According to transition-state theory on optB88-vdW//r2SCAN+rVV10, Mo(CO)6 adsorbed on a full inhibitor layer of 2,2,6,6-tetramethyl-3,5-heptanedione (enol) (bound by Hthd → C11H19O2* + ½ H2; 1.7 per nm²) on bare TiN(100) (1.78 nm² cell, gas at 10 Pa) (remark: not checked against measurements; its electronic state is in doubt; with estimated vibrations) has a log10 of the equilibrium fractional coverage of the molecular (non-dissociated) precursor state at 250 °C, ignoring its reactions of -7.1.
According to transition-state theory on rev-vdW-DF2//r2SCAN+rVV10, tricarbonyl(trimethylenemethane)ruthenium adsorbed on a full inhibitor layer of aniline (bound by aniline → C6H6N* + ½ H2; 3.5 per nm²), less one molecule per cell, on W(110) surface covered by half a monolayer of oxygen on triply coordinated sites in a (2×1) pattern (at a gas pressure of 10 Pa, in a 1.70 nm² simulation cell) (remark: not checked against measurements; with estimated vibrations) has a log10 of the equilibrium fractional coverage of the molecular (non-dissociated) precursor state at 250 °C, ignoring its reactions of -6.5.
According to transition-state theory on optB88-vdW//r2SCAN+rVV10, bis(cyclopentadienyl)cobalt adsorbed on a full inhibitor layer of butanethiol (bound by BuSH → C4H9S* + ½ H2; 5.7 per nm²) on bare (0001) face of ruthenium (at a gas pressure of 10 Pa, in a 1.57 nm² simulation cell) (remark: not checked against measurements; with estimated vibrations) has a log10 of the equilibrium fractional coverage of the molecular (non-dissociated) precursor state at 250 °C, ignoring its reactions of -6.1.
According to transition-state theory on r2SCAN+rVV10, tetrakis(dimethylamido)hafnium adsorbed on a full inhibitor layer of aniline (bound by aniline + OH* → C6H6N* + H2O; 4.6 per nm²), less one molecule per cell, on hydroxylated m-HfO2(-111) (2.3 terminal OH/nm², 2.3 bridging OH/nm²) (at a gas pressure of 10 Pa, in a 1.31 nm² simulation cell) (remark: not checked against measurements; with estimated vibrations) has a log10 of the equilibrium fractional coverage of the molecular (non-dissociated) precursor state at 250 °C, ignoring its reactions of -8.9.
According to transition-state theory on optB88-vdW//r2SCAN+rVV10, H2 adsorbed on a full inhibitor layer of CF3COOH (bound by CF3COOH → C2O2F3* + ½ H2; 6.1 per nm²) on bare (111) face of copper (at a gas pressure of 10 Pa, in a 1.48 nm² simulation cell) (remark: r2SCAN+rVV10 missed its lab check on layers' densities and losses) has a log10 of the equilibrium fractional coverage of the molecular (non-dissociated) precursor state at 250 °C, ignoring its reactions of -12.4.
At the transition-state theory on HSE06-D3(BJ)//r2SCAN+rVV10 level, bis(cyclopentadienyl)nickel adsorbed on a full inhibitor layer of (dimethylamino)trimethylsilane (bound by SiMe3(NMe2) + H* → SiC3H9* + C2H7N; 2.8 per nm²) on amorphous SiO2 with 4.1 OH/nm² (at a gas pressure of 10 Pa, in a 1.45 nm² simulation cell) (remark: not checked against measurements; one patch of a glass that a learned potential made; the slab has a lower form; with estimated vibrations) shows a log10 of the equilibrium fractional coverage of the molecular (non-dissociated) precursor state at 250 °C, ignoring its reactions of -7.5.